Cs2NaBi (P63/mmc) (at 300 K) was studied in r2SCAN+rVV10, where its median free path of the heat carriers equals 10 nm, its median velocity of the phonons responsible for heat conduction equals 1.1 km/s and its median relaxation time τ of the heat carriers equals 8.2 ps.